Computed values

With rVV10, we obtain for the V(Cl) (q = 0) defect (2-fold site) in BrCl3Nb [C2/m] (30-atom supercell) a total spin moment m_s of the cell of 1 Bohr magnetons and a maximum spin magnetic moment on a single atom of 0.135 Bohr magnetons.

With r²SCAN+D3(BJ), we obtain for P substituting for S (site 1 of 4) in Ga5Al3Se4S4 [P3m1] (1 in 12) (remark: doubtful) a total spin moment m_s of the cell of 0.125 Bohr magnetons and a maximum spin magnetic moment on a single atom of 0.033 Bohr magnetons.

Calculations on the As(S) defect in ordered MgS0.25Se0.75 [Pmn2_1] (1 of 8 replaced) with r²SCAN+rVV10 yield a total spin moment m_s of the cell of 1 Bohr magnetons and a maximum spin magnetic moment on a single atom of 0.424 Bohr magnetons.

With r²SCAN+D3(BJ), we obtain for the Sb(S) defect (site 2 of 3) in Cu3PS4 [Pmn2_1] (3.12% Sb doping) a total spin moment m_s of the cell of 1 Bohr magnetons and a maximum spin magnetic moment on a single atom of 0.166 Bohr magnetons.

Calculations on the Pt(Zn) defect (site 1 of 2) in 4H-SZn (1 of 16 replaced) with r²SCAN+rVV10 (remark: doubtful: the moment doesn't fit the electron count, so bands are partly filled on this k-mesh) yield a total spin moment m_s of the cell of 1.778 Bohr magnetons and a maximum spin magnetic moment on a single atom of 0.768 Bohr magnetons.

Calculations on the Mn(Ge) defect in GeO4Zr [I4_1/a] (25% Mn doping) with PBEsol yield a total spin moment m_s of the cell of 3 Bohr magnetons and a maximum spin magnetic moment on a single atom of 2.397 Bohr magnetons.

Calculations on the V(Al) (q = 0) defect in AlPtTa [F-43m] (24-atom supercell) with PBEsol (remark: doubtful) yield a total spin moment m_s of the cell of 0.124 Bohr magnetons and a maximum spin magnetic moment on a single atom of 0.016 Bohr magnetons.

With PBEsol+SOC, we obtain for Re substituting for Zn in ZnAl2O4 spinel [Fd-3m] (1 in 8) (remark: doubtful: the moment doesn't fit the electron count, so bands are partly filled on this k-mesh) a total spin moment m_s of the cell of 4.655 Bohr magnetons, a maximum spin magnetic moment on a single atom of 3.439 Bohr magnetons and a max. abs. orbital moment on a single atom of 0.152 Bohr magnetons.

With r2SCAN, we obtain for the V(At) (q = 0) defect (site 3 of 4) in At3Cd [C2] (32-atom supercell) a total spin moment m_s of the cell of 1 Bohr magnetons and a maximum spin magnetic moment on a single atom of 0.152 Bohr magnetons.

Calculations on the Ir(Be) defect in zinc-blende BeTe (1 of 27 replaced) with PBEsol+SOC (remark: doubtful: the moment doesn't fit the electron count, so bands are partly filled on this k-mesh) yield a total spin moment m_s of the cell of 1.22 Bohr magnetons, a maximum spin magnetic moment on a single atom of 0.569 Bohr magnetons and a max. abs. orbital moment on a single atom of 0.257 Bohr magnetons.

Calculations on Ag substituting for Zn in wurtzite ZnSe [P63mc] (1 in 18) with r2SCAN (remark: doubtful) yield a total spin moment m_s of the cell of 0.263 Bohr magnetons and a maximum spin magnetic moment on a single atom of 0.040 Bohr magnetons.

Calculations on the Te(Cl) defect (site 3 of 4) in Cl4Sr [P-1] (1 of 24 replaced) with PBEsol yield a total spin moment m_s of the cell of 1 Bohr magnetons and a maximum spin magnetic moment on a single atom of 0.350 Bohr magnetons.

Calculations on the Al(Si) defect in Hf2O8SiTi [I-4m2] (1 of 4 replaced) with r2SCAN yield a total spin moment m_s of the cell of 0.997 Bohr magnetons and a maximum spin magnetic moment on a single atom of 0.143 Bohr magnetons.

With r²SCAN+rVV10, we obtain for the Sb(Si) defect (site 1 of 3) in Co12Si7Zr2 [P-6] (1 of 14 replaced) (remark: doubtful: the moment doesn't fit the electron count, so bands are partly filled on this k-mesh) a total spin moment m_s of the cell of 10.23 Bohr magnetons and a maximum spin magnetic moment on a single atom of 1.223 Bohr magnetons.

With PBEsol, we obtain for the N(i) (q = 0) defect in Ca6Ge2O [P2_1/c] (36-atom supercell) (remark: doubtful) a total spin moment m_s of the cell of 0.153 Bohr magnetons and a maximum spin magnetic moment on a single atom of 0.012 Bohr magnetons.

With PBEsol, we obtain for the C(Cl) (q = 0) defect in a sheet of CoC4N2H4Cl2 (26-atom supercell) a total spin moment m_s of the cell of 3 Bohr magnetons and a maximum spin magnetic moment on a single atom of 1.164 Bohr magnetons.

Calculations on the Sb(Te) defect in Cd7S3Se2Te2 [Imm2] (1 of 4 replaced) with r2SCAN (remark: doubtful) yield a total spin moment m_s of the cell of 0.111 Bohr magnetons and a maximum spin magnetic moment on a single atom of 0.031 Bohr magnetons.

With HSE06, we obtain for the Fe(Pd) defect (site 2 of 3) in vysotskite (PdS) [P4_2/m] (1 of 16 replaced) (remark: doubtful) a total spin moment m_s of the cell of 2 Bohr magnetons.

With r²SCAN+rVV10, we obtain for the Cr(Sc) defect in wolframite-type O4ScTa (1 of 4 replaced) a total spin moment m_s of the cell of 3 Bohr magnetons and a maximum spin magnetic moment on a single atom of 2.574 Bohr magnetons.

With PBEsol, we obtain for P substituting for Te in Ba6S5Te [C2/m] (1 in 4) a total spin moment m_s of the cell of 1 Bohr magnetons and a maximum spin magnetic moment on a single atom of 0.649 Bohr magnetons.

Calculations on a neutral Y vacancy (site 1 of 2) in NaY2AgSe4 [P2/m] (32-atom cell) with LDA (remark: doubtful) yield a total spin moment m_s of the cell of 0.125 Bohr magnetons and a maximum spin magnetic moment on a single atom of 0.010 Bohr magnetons.

Calculations on the Cd(V) defect in MgO5V2 [Cmcm] (12.5% Cd doping) with mBEEF yield a total spin moment m_s of the cell of 5 Bohr magnetons and a maximum spin magnetic moment on a single atom of 1.035 Bohr magnetons.

With PBEsol, we obtain for a neutral Ge vacancy (site 3 of 3) in Ti5Pt3Ni2Ge5 [C2] (30-atom cell) (remark: doubtful: the moment doesn't fit the electron count, so bands are partly filled on this k-mesh) a total spin moment m_s of the cell of 1.9 Bohr magnetons and a maximum spin magnetic moment on a single atom of 0.279 Bohr magnetons.

With PBEsol, we obtain for As substituting for Sn in Ca6Sn2NF [I4/mmm] (1 in 6) (remark: doubtful) a total spin moment m_s of the cell of 0.097 Bohr magnetons and a maximum spin magnetic moment on a single atom of 0.002 Bohr magnetons.